CrF6Rb3 (Fm-3m), double counting: following, kelvin: 600 by PBEsol+DMFT at 600 K -> DMFT lasting moment m averaged over the Cr sites 2.9 Bohr magnetons